Calculated properties

dinickel silicide in Pnma, #62, Ag diffusion via vacancies, substitutional on the Ni site, paired with a Ni vacancy, b < a < c setting by optB86b-vdW on r²SCAN geometries (remark: not checked against measurements; activation energies built on it missed their lab check) => E_m along [010] 1.22 eV, upper bound on the migration barrier within the (001) plane 1.36 eV, upper bound on the 3D migration barrier 1.55 eV, energy of the highest solute–vacancy exchange transition state above the lowest-energy solute–vacancy pair 1.21 eV